- HfO<sub>2</sub> [Pca2<sub>1</sub>], fluorine–fluorine complex (FO–FO), charge -1, spin 1/2, on the O site with 3 Hf at a mean 2.10 Å and the O site with 4 Hf at a mean 2.18 Å, about C1 symmetry, nucleus: Hf with 6 O at 2.13 to 2.23 Å and 1 F at 2.30 Å, 3.31 Å from the atom with the most spin: DD-PBE0 on HSE06 geometries (remark: hardly checked against measurements for such a metal; this charge is never the stable one; the electron may be partly the host's own; the orbital term is left out, and may be large; the isotropic part lacks core polarization) Hf-177 isotropic HFCC -27.1 MHz, dipolar ¹⁷⁷Hf hyperfine coupling constant T (A∥ = a<sub>iso</sub> + 2T) 2.46 MHz
- HfZrO4 [Pc], La on Hf's site next to Ti on Hf's site, polar orthorhombic phase, Hf and Zr in alternate (001) planes, charge 0, spin 1/2, about C1 symmetry, nucleus: Hf with 7 O at 2.09 to 2.19 Å, 2.13 Å from the atom with the most spin: DD-PBE0 on HSE06 geometries (remark: hardly checked against measurements for such a metal; a lower, rearranged state exists; the isotropic part lacks core polarization) Hf-177 isotropic HFCC -16.6 MHz, dipolar ¹⁷⁷Hf hyperfine coupling constant T (A∥ = a<sub>iso</sub> + 2T) -0.48 MHz